Simulation summary

According to r²SCAN, Re₄V₃Si (Pmmm, no. 47) has a crystal density of 14.11 g/cm3, a mean nearest-neighbor separation of 2.597 Å, a lattice constant a of 3.023 Å, a b-axis length of 4.237 Å, a c-axis length of 8.504 Å and an average distance from the Re site to the atoms in its nearest-neighbour shell of 2.669 Å. At the r²SCAN level, SrGe2Sb2 (R-3m) shows a crystal density of 5.525 g/cm3, a mean nearest-neighbor separation of 2.898 Å, a lattice constant a of 4.275 Å, a c-axis length of 27.14 Å and an average distance from the Ge site to its 6 nearest neighbors of 2.969 Å. At the r²SCAN level, Ta4MoSi3 (I4/mcm) shows a crystal density of 12.14 g/cm3, a mean nearest-neighbor separation of 2.596 Å, a lattice constant a of 9.919 Å, a c-axis length of 5.029 Å and an average distance from the Ta site to its 15 nearest neighbors of 2.956 Å. At the r²SCAN level, NiHfC₂ (P4/nmm, no. 129) shows a crystal density of 10.80 g/cm3, a mean nearest-neighbor separation of 1.762 Å, a lattice constant a of 3.336 Å, a c-axis length of 7.214 Å and an average distance from the Hf site to its 5 nearest neighbors of 2.326 Å. According to HSE, CsRbNiH4 (I-4m2) has a crystal density of 3.033 g/cm3, a mean nearest-neighbor separation of 1.968 Å, a lattice constant a of 6.153 Å, a c-axis length of 8.130 Å and an average distance from the Ni site to its 4 nearest neighbors of 1.537 Å. At the r²SCAN level, Fe₂La₃O₇ (I4/mmm, no. 139) shows a crystal density of 6.802 g/cm3, a mean nearest-neighbor separation of 2.136 Å, a lattice constant a of 3.892 Å, a c-axis length of 20.64 Å and an average distance from the Fe site to its 6 nearest neighbors of 2.009 Å. At the r²SCAN level, Cu₂La₃O₇ (I4/mmm, no. 139) shows a crystal density of 7.223 g/cm3, a mean nearest-neighbor separation of 2.115 Å, a lattice constant a of 3.844 Å, a c-axis length of 20.41 Å and an average distance from the Cu site to its 6 nearest neighbors of 1.981 Å. According to r²SCAN, Ru₄ReV₅ (P4/mmm, no. 123) has a crystal density of 10.46 g/cm3, a mean nearest-neighbor separation of 2.579 Å, a lattice constant a of 2.995 Å, a c-axis length of 14.96 Å and an average distance from the Re site to its 8 nearest neighbors of 2.582 Å.